ωB97X-D3(BJ) predicts that gaseous TaMeCl4 (name: tetrachloro(methyl)tantalum) has a Hirshfeld charge on the Ta atom of 0.63 e, a Hirshfeld charge on the methyl ligand of -0.09 e, a least positive Hirshfeld charge on one Cl atom of -0.15 e and a most positive Hirshfeld charge on one Cl atom of -0.12 e.
ωB97X-D3(BJ) predicts that gaseous Ta(tBu)Cl4⁺ (doublet, cation of: (tert-butyl)tetrachlorotantalum) has a Hirshfeld charge on the Ta atom of 0.69 e, a Hirshfeld charge on the tert-butyl ligand of 0.26 e, a Hirshfeld charge on each Cl atom of 0.01 e, a Hirshfeld spin population on the Ta atom of 0.17, a Hirshfeld spin population on the tert-butyl ligand of 0.74 and a Hirshfeld spin population on each Cl atom of 0.02.
ωB97X-D3(BJ) predicts that gaseous TaF2Cl3⁻ (doublet, anion of: trichlorodifluorotantalum) has a Hirshfeld charge on the Ta atom of 0.53 e, a Hirshfeld charge on each F atom of -0.26 e, a least positive Hirshfeld charge on one Cl atom of -0.37 e, a most positive Hirshfeld charge on one Cl atom of -0.28 e, a Hirshfeld spin population on the Ta atom of 0.79 and a Hirshfeld spin population on each F atom of 0.01.
ωB97X-D3(BJ) gives gaseous Ta(OH)⁻ (quartet, anion of: hydroxotantalum) a Hirshfeld charge on the Ta atom of -0.70 e, a Hirshfeld charge on the hydroxo ligand of -0.30 e, a Hirshfeld spin population on the Ta atom of 2.96 and a Hirshfeld spin population on the hydroxo ligand of 0.04.
ωB97X-D3(BJ) predicts that gaseous TaF3Cl⁺ (singlet, cation of: chlorotrifluorotantalum) has a Hirshfeld charge on the Ta atom of 1.22 e, a Hirshfeld charge on each F atom of -0.10 e and a Hirshfeld charge on the Cl atom of 0.09 e.
ωB97X-D3(BJ) gives gaseous Ta(NtBu)(NEtMe)3⁻ (doublet, anion of: (tert-butylimido)tris(ethylmethylamido)tantalum (TBTEMT)) (remark: the ion is at best metastable) a Hirshfeld charge on the Ta atom of 0.56 e, a Hirshfeld charge on the tert-butylimido ligand of -0.55 e, a least positive Hirshfeld charge on one ethylmethylamido ligand of -0.37 e, a most positive Hirshfeld charge on one ethylmethylamido ligand of -0.29 e, a Hirshfeld spin population on the Ta atom of 0.75 and a Hirshfeld spin population on the tert-butylimido ligand of 0.03.
ωB97X-D3(BJ) predicts that gaseous Ta(NtBu)Cl3⁻ (doublet, anion of: (tert-butylimido)trichlorotantalum) has a Hirshfeld charge on the Ta atom of 0.41 e, a Hirshfeld charge on the tert-butylimido ligand of -0.41 e, a least positive Hirshfeld charge on one Cl atom of -0.35 e, a most positive Hirshfeld charge on one Cl atom of -0.29 e, a Hirshfeld spin population on the Ta atom of 0.82 and a Hirshfeld spin population on the tert-butylimido ligand of -0.01.
ωB97X-D3(BJ) predicts that gaseous Ta(NH2)4⁺ (singlet, cation of: tetraamidotantalum) has a Hirshfeld charge on the Ta atom of 0.94 e and a Hirshfeld charge on each amido ligand of 0.02 e.
ωB97X-D3(BJ) predicts that gaseous TaO2(OH)⁻ (doublet, anion of: hydroxodioxotantalum) has a Hirshfeld charge on the Ta atom of 0.38 e, a Hirshfeld charge on each lone O on the central Ta of -0.56 e, a Hirshfeld charge on the hydroxo ligand of -0.27 e, a Hirshfeld spin population on the Ta atom of 0.98, a Hirshfeld spin population on each lone O on the central Ta of 0 and a Hirshfeld spin population on the hydroxo ligand of 0.02.
ωB97X-D3(BJ) gives gaseous Ta(NEtMe)2 (name: bis(ethylmethylamido)tantalum) a Hirshfeld charge on the Ta atom of 0.16 e, a Hirshfeld charge on each ethylmethylamido ligand of -0.08 e, a Hirshfeld spin population on the Ta atom of 0.96 and a Hirshfeld spin population on each ethylmethylamido ligand of 0.02.
ωB97X-D3(BJ) gives gaseous TaEtCl2⁺ (doublet, rearranged, cation of: dichloro(ethyl)tantalum) a Hirshfeld charge on the Ta atom of 0.75 e, a Hirshfeld charge on each Cl atom of 0.01 e, a Hirshfeld spin population on the Ta atom of 0.89 and a Hirshfeld spin population on each Cl atom of 0.01.
ωB97X-D3(BJ) predicts that gaseous Ta(NEt)F3 (name: (ethylimido)trifluorotantalum) has a Hirshfeld charge on the Ta atom of 0.93 e, a Hirshfeld charge on the ethylimido ligand of -0.23 e and a Hirshfeld charge on each F atom of -0.23 e.